First-principles data

Within HSE06 ΔSCF on r²SCAN+rVV10 geometries, an N atom (bonded to H and 2 C, and to Hf of the surface; donating an H bond to O) of intact adsorbed HNMe2 on hydroxylated m-HfO2(-111) with terminal and bridging OH coverages of 2.3 and 2.3 nm⁻² (adsorption density 0.76 nm⁻²) (remark: not checked against measurements) is found to have a core-level N 1s binding-energy shift (relative to N bonded to H and 2 C in gaseous HNMe2) of -0.22 eV.
Within transition-state theory on rev-vdW-DF2//r²SCAN+rVV10, the reaction Hacac → acac* + H* (by O-H scission, opening one of the surface's Si-Si bonds; Hacac = acetylacetone (enol)) on H-capped silicon (100)-(2×1) surface, one H on each atom of the dimers (lateral cell area 1.18 nm², under 10 Pa of gas) (remark: this method missed its lab check on sticking probabilities; the product can fall back, so it assumes a further step that takes 1 s; the saddle may be that of another motion; with estimated vibrations) is found to have a log₁₀ of the net reaction rate per surface site (s⁻¹) at 150 °C, side reactions ignored of -12.3, a log₁₀ of the net reaction rate per surface site (s⁻¹) at 250 °C, side reactions ignored of -10.1, a log₁₀ of the net reaction rate per surface site (s⁻¹) at 350 °C, side reactions ignored of -9.9 and a log₁₀ of the net reaction rate per surface site (s⁻¹) at 450 °C, side reactions ignored of -10.4.
the elementary step CH2CC* + O* → CHCC* + OH* on Mo(110) was studied in harmonic transition-state theory on rev-vdW-DF2 (remark: this method missed its lab check on barriers), where its log₁₀(k1/s⁻¹), forward step, per site with θ = 1 for each adsorbed reactant, T = 200 °C equals -1.5, its log₁₀(k1/s⁻¹), forward step, per site with θ = 1 for each adsorbed reactant, T = 300 °C equals 1.0, its log₁₀(k1/s⁻¹), forward step, per site with θ = 1 for each adsorbed reactant, T = 400 °C equals 2.7 and its log10 of the site-normalized backward rate constant in s⁻¹ at unit coverages, 300 °C equals 7.2.
Within rev-vdW-DF2, the chlorine-transfer step Cp2ScCl* + AlI3* → Cp2Sc* + AlClI3* on Al3Sc(111) with Al/Sc termination (remark: further bonds break past the saddle) is found to have a Sc-Cl bond length in the transition state (breaking bond) of 4.57 Å, a chlorine-aluminum distance in the activated complex (bond being formed) of 3.18 Å, a TS imaginary mode frequency with a frozen slab (absolute value) of 68 1/cm, a transition-state net Bader charge of the adsorbate of -1.30 e and a ΔE_ZPE‡ for the forward reaction of -0.04 eV.
TiAl (titanium monoaluminide) (P4/mmm) (indexed in the four-atom cell setting) was studied in RPBE on rescaled r²SCAN geometries (remark: not checked against measurements), where its area-normalized bulk ballistic conductance G_bal/A along [1-10] at 300 K equals 0.842 ×10¹⁵ S/m².
Within r²SCAN, N in place of O close to the boundary between an amorphous Al2O3 film and the underlying bixbyite-structure In2O3(001) (in bixbyite In2O3, 0.1 Å from interface 1) (remark: one site in one model; shallow levels aren't counted; includes a wider rearrangement of the stack) is found to have an energetically favoured defect charge with the Fermi level at the VB edge of bixbyite-type In2O3 of 3 e and an energetically favored defect charge for a Fermi energy at the bottom of the bixbyite In2O3 conduction band of -1 e.
Within rev-vdW-DF2, solid Cu(C7H11N2)2 (C7H11N2 has SMILES CC([NH-])=CC1=NCCC1) (P-1 phase, molecular solid, 2 formula units in each primitive cell) (remark: this method missed its lab check on differences between like compounds) is found to have a zero-point energy contribution to the sublimation enthalpy of -5.6 kJ/mol.
Within GGA-PBEsol, atomic site-swapping disorder in AlMo3 (Pm-3n) (long-range order parameter S = 0.00, with 1 fully ordered and 0 fully disordered) is found to have a density ρ of 8.57 g/cc and a (V − V_perfect)/V_perfect at equal number of lattice sites (uncertainty ≥ 0.5 pp) of 3.2 %.